Simulation summary

r2SCAN predicts that SiO2(amorphous)/HfO2(largely crystalline) with a layer of 75% Tb–25% Ti mixed oxide (remark: a learned potential made the glass) has a Vth change of -0.257 V, an extra thickness of 2.535 angstrom and an energy per cation with respect to the bulk crystalline oxide of -0.107 eV.
r2SCAN predicts that SiO2(amorphous)/HfO2(largely crystalline) with a layer of 75% La–25% Ac mixed oxide (remark: a learned potential made the glass) has a Vth change of -0.598 V, an extra thickness of 3.039 angstrom and an energy per cation with respect to the bulk crystalline oxide of -0.553 eV.
r2SCAN gives amorphous SiO2/largely crystalline HfO2 with an oxide layer of 50% Al and 50% Ce, at 10.9×10¹⁴ cations/cm² (remark: a learned potential made the glass; this method failed its lab check) a Vth change of -0.475 V, an extra thickness of 3.705 angstrom and an energy per cation with respect to the bulk crystalline oxide of 0.442 eV.
r2SCAN gives SiO2(amorphous)/HfO2(largely crystalline) with a layer of 75% Te–25% Dy mixed oxide (remark: a learned potential made the glass) a Vth change of -0.775 V, an extra thickness of 3.395 angstrom and an energy per cation with respect to the bulk crystalline oxide of -0.252 eV.